1. Ta at the Σ9 (221)[1-10] symmetric tilt grain boundary in fcc Ir, one solute atom per 0.89 nm²: r²SCAN (remark: this method missed its lab check) segregation energy at the preferred site with respect to the substitutional position in bulk Ir (negative = exothermic) -0.27 eV
2. Zr at the Ir(111)/α-quartz SiO2(0001) coincidence interface with O-terminated SiO2, one solute atom per 0.83 nm², matched at 13:4 surface cells, rotated by 13.9°, SiO2 strained by -0.4% and -0.4%: GGA-PBEsol (remark: not checked against measurements; an idealized interface, with no sites tried inside the SiO2; the partner has distorted; may depend strongly on the coverage) segregation energy at the preferred site with respect to the substitutional position in bulk Ir (negative = exothermic) -3.73 eV
3. Sn at the Ir/TaN coincidence phase boundary, (111) plane of Ir against the Ta-terminated (0001) plane of WC-type TaN, one solute atom per 1.02 nm², matched at 16:13 surface cells, rotated by 13.9°, TaN strained by 2.7% and 2.7%: RPBE (remark: not checked against measurements; an idealized interface, with no sites tried inside the TaN) segregation energy at the preferred site with respect to the substitutional position in bulk Ir (negative = exothermic) -0.42 eV
4. tungsten at the coincidence-lattice interface of iridium (111) with the nitrogen-terminated (111) face of TiN, one solute atom per 1.02 nm², matched at 16:13 surface cells, rotated by 13.9°, TiN strained by 0.8% and 0.8%: GGA-PBEsol (remark: not checked against measurements; an idealized interface, with no sites tried inside the TiN) segregation energy at the preferred site with respect to the substitutional position in bulk Ir (negative = exothermic) -1.05 eV